Calculated properties

When the complex formed by a F substitutional on O and a Nb substitutional on Hf in baddeleyite-type hafnium oxide (net charge +1, electron spin 1/2, host O site with 3 bonds to Hf averaging 2.08 Å, symmetry close to C1) is calculated with DD-PBE0 on HSE06 geometries, the total spin-up minus spin-down population of the F atoms is 0.03 electrons, the total spin-up minus spin-down population of the Hf atoms is 0.02 electrons, the total spin-up minus spin-down population of the Nb atoms is 0.78 electrons and the total spin-up minus spin-down population of the O atoms is 0.16 electrons.